{"formula": "monoclinic ZrO2", "case": "chlorine replacing oxygen next to scandium replacing zirconium, charge state -1, total spin 1/2, O site with CN = 3 (avg. O–Zr 2.09 Å), point group ≈ C1", "xc": "DD-PBE0 on HSE06 geometries", "summed spin population Σρ(Cl) [electrons]": 0.01, "summed spin population Σρ(O) [electrons]": 0.29, "summed spin population Σρ(Sc) [electrons]": 0.00, "summed spin population Σρ(Zr) [electrons]": 0.70}